DFT results

WS2 (2H, freestanding monolayer, 2% biaxial tension) with Nb in place of one W atom; rev-vdW-DF2; charge state with the lowest formation energy at midgap EF: -1 e
C on B's site beside an adatom of H in free-standing monolayer h-BN; rev-vdW-DF2; charge state with the lowest formation energy at midgap EF: 0.00 e
W interstitial defect inside an unsupported 2H-WSe2 monolayer with 4% in-plane biaxial tensile strain; dielectric-dependent range-separated hybrid r²SCAN; charge state with the lowest formation energy at midgap EF: 0.00 e; most positive stable charge state: 1 e; most negative thermodynamically stable charge: -1 e
substitutional defect Pd_Te in an unsupported 2H-MoTe2 sheet one monolayer thick; r²SCAN+rVV10; charge state with the lowest formation energy at midgap EF: 0.00 e
S vacancy (V_S) in an unsupported 2H-MoS2 monolayer; rev-vdW-DF2; charge state with the lowest formation energy at midgap EF: 0.00 e